Simulation summary

r²SCAN+rVV10, averaged at 300 K run on LiSr2CuAs2 (Pmmn) finished: ⟨mh*⟩ = 0.294 m₀
a calculation of effective masses (r²SCAN on HSE06's structure, without spin-orbit coupling) run on Li5CdO3 (P2/c) finished: ⟨mh*⟩ = 1.14 m₀, electron density-of-states effective mass = 2.70 m₀, m*e along the lightest axis = 0.45 m₀, energy separation to the next conduction band at the CBM = 0.69 eV, DOS effective mass md* for holes = 1.58 m₀, mh* along the lightest direction = 0.69 m₀
r²SCAN, averaged at 300 K run on Sr2AlSbO6 (I4/mmm) finished: ⟨mh*⟩ = 1.88 m₀
a calculation of effective masses (r²SCAN on HSE06+D3's structure, without spin-orbit coupling) run on GaSeBr (Pca2_1) finished: ⟨mh*⟩ = 1.69 m₀, electron density-of-states effective mass = 0.36 m₀, m*e along the lightest axis = 0.30 m₀, heaviest principal electron mass = 0.44 m₀, energy separation to the next conduction band at the CBM = 0.44 eV, DOS effective mass md* for holes = 2.50 m₀
r²SCAN+rVV10, averaged at 300 K run on Cs2O (P-3m1) finished: ⟨mh*⟩ = 1.76 m₀
r²SCAN+D4, averaged at 300 K run on α-Hg2MoO4 (C2/c) finished: ⟨mh*⟩ = 0.68 m₀
r²SCAN, averaged at 300 K run on LiYS2 (P3m1) finished: ⟨mh*⟩ = 0.97 m₀
r²SCAN, averaged at 300 K run on NaCuHfSe3 (Cmcm) finished: ⟨mh*⟩ = 0.50 m₀
r²SCAN+D4, averaged at 300 K run on CuI (P3m1) finished: ⟨mh*⟩ = 2.47 m₀ [measured: CuI (γ, F-43m): hole mass 1.4 m_e]
r²SCAN, averaged at 300 K run on beta-Si3N4 (P6_3/m) finished: ⟨mh*⟩ = 1.10 m₀
r²SCAN+rVV10, averaged at 300 K run on K2Hg5Se6 (P1) finished: ⟨mh*⟩ = 2.17 m₀
a calculation of effective masses (r²SCAN on HSE06's structure, without spin-orbit coupling) run on Hg2AlPSe2 (Cmc2_1) finished: ⟨mh*⟩ = 1.01 m₀, electron density-of-states effective mass = 0.11 m₀, m*e along the lightest axis = 0.11 m₀, heaviest principal electron mass = 0.12 m₀, energy separation to the next conduction band at the CBM = 0.75 eV, DOS effective mass md* for holes = 1.26 m₀
r²SCAN, averaged at 300 K run on Bi2ZnO4 (I222) finished: ⟨mh*⟩ = 4.37 m₀
r²SCAN, averaged at 300 K run on InGaO3 (R3c) finished: ⟨mh*⟩ = 2.42 m₀
r²SCAN, averaged at 300 K run on Ag4BrCl3 (Pm-3m) finished: ⟨mh*⟩ = 0.778 m₀
r²SCAN, averaged at 300 K run on Ba2ThMn2Sb4 (C2/m) finished: ⟨mh*⟩ = 0.45 m₀
r²SCAN, averaged at 300 K run on Li3MnCuAs2 (P6_3mc) finished: ⟨mh*⟩ = 0.32 m₀
a calculation of effective masses (r²SCAN on HSE06's structure, without spin-orbit coupling) run on AcAlO3 (Pm-3m) finished: ⟨mh*⟩ = 1.46 m₀, electron density-of-states effective mass = 0.71 m₀, m*e along the lightest axis = 0.45 m₀, heaviest principal electron mass = 0.45 m₀, energy separation to the next conduction band at the CBM = 0.00 eV, DOS effective mass md* for holes = 6.66 m₀
a calculation of effective masses (r²SCAN on HSE06's structure, without spin-orbit coupling) run on NaZnP (P4/nmm) finished: ⟨mh*⟩ = 0.47 m₀, electron density-of-states effective mass = 0.51 m₀, m*e along the lightest axis = 0.19 m₀, heaviest principal electron mass = 4.62 m₀, energy separation to the next conduction band at the CBM = 0.46 eV, DOS effective mass md* for holes = 2.04 m₀
a calculation of effective masses (r²SCAN on HSE06's structure, without spin-orbit coupling) run on K2Mg3SiP4 (C222) finished: ⟨mh*⟩ = 0.89 m₀, electron density-of-states effective mass = 1.19 m₀, m*e along the lightest axis = 0.38 m₀, heaviest principal electron mass = 6.20 m₀, energy separation to the next conduction band at the CBM = 1.13 eV, DOS effective mass md* for holes = 1.01 m₀
r²SCAN+rVV10, averaged at 300 K run on LuCr2Ga (Fm-3m) finished: ⟨mh*⟩ = 0.70 m₀
r²SCAN, averaged at 300 K run on Li4Bi2O5 (Cmcm) finished: ⟨mh*⟩ = 5.99 m₀
r²SCAN+rVV10, averaged at 300 K run on β-NaFeO2-type LiInSe2 finished: ⟨mh*⟩ = 1.29 m₀
r²SCAN, averaged at 300 K run on SrMn2Sb2 (P-3m1) finished: ⟨mh*⟩ = 0.43 m₀